First-principles data

- Ir (iridium) (space group Fm-3m, cubic), close-packed A-step edge (square microfacet) on the (111) face, unreconstructed, one layer high, from the vicinal (557) surface with terraces 13.3 Å wide: LDA on rescaled PBEsol geometries (remark: the same calculation in r2SCAN+rVV10 missed its lab check) step formation energy E_step per unit cell along the step 749 meV, step line energy 276.8 meV/Å
- W(110) (clean surface), reaction Ru(tmm)(CO)3 → Ru(tmm)(CO)2* + CO* (Ru(tmm)(CO)3 = tricarbonyl(trimethylenemethane)ruthenium) at a full inhibitor layer of trimethoxy(propyl)silane (bound by Si(nPr)(OMe)3 → SiC5H13O2* + CH2O* + ½ H2; 2.0 per nm²), 1.48 nm² cell: optB88-vdW//r2SCAN+rVV10 (remark: not checked against measurements; other bonds change too; the inhibitors move aside, over an unknown barrier; the top may be a constrained point on the way into the layer) transition-state energy relative to the separated reactants 1.59 eV, E_TS(inhibited) − E_TS(uninhibited), each at its best site 6.14 eV